hexagonal AlZrSiN [#186], on the lattice of AlTiSiN
functional: HISS
theoretical band-gap energy: 0.00 eV